Simulation summary

crystal & space group & functional & elastic stiffness constant C44 [GPa] & elastic stiffness constant C55 [GPa] & elastic stiffness constant C66 [GPa] & elastic stiffness constant C14 [GPa] & elastic stiffness constant C15 [GPa] & elastic stiffness constant C16 [GPa] \\
\hline
C₂₀H₂₄F₆N₆O₂Si & P1̄ & r2SCAN+rVV10 & 9.2 & 4.3 & 3.5 & -0.1 & -0.6 & 0.3 \\